The (110) surface of Ir3Se2Te4 (C2/m) (7.7 Å film) was studied in DFT-PBEsol, where its mean density of states in a window of roughly ±0.2 eV centred on E_F equals 0.560 states/eV per atom.